DFT results

- Mn4Co5Ga (space group P4/mmm), (001) surface: r²SCAN work function 4.40 eV
- (001)-oriented Hf2Ni3As3 surface (space group Pnma, No. 62), non-spin-polarized: r²SCAN work function 4.42 eV
- (100)-oriented LaCoNi4 surface (space group Cmmm, No. 65): r²SCAN work function 3.68 eV
- (130)-oriented Y4BiS2 surface (space group Cmcm, No. 63): r²SCAN work function 3.06 eV
- (100)-oriented HfNbFe4 surface (space group F-43m, No. 216): r²SCAN work function 4.09 eV
- Fe7Co (space group R-3m), (11-23) surface: r²SCAN work function 4.22 eV
- BaSnSb2 (space group I4/mcm), (211) surface: r²SCAN+rVV10 work function 3.60 eV
- Sm2Cu2Cd (space group P4/mbm), (201) surface: r²SCAN work function 3.36 eV
- (010)-oriented BaSi surface (space group Cmcm, No. 63): r²SCAN+rVV10 work function 1.74 eV
- (001)-oriented TiWAu surface (space group P4/nmm, No. 129): r²SCAN work function 4.93 eV
- (130)-oriented Pd4InGe surface (space group Pmc21, No. 26): r²SCAN work function 4.71 eV
- (112)-oriented ZrOsSi surface (space group Pnma, No. 62): r²SCAN work function 4.27 eV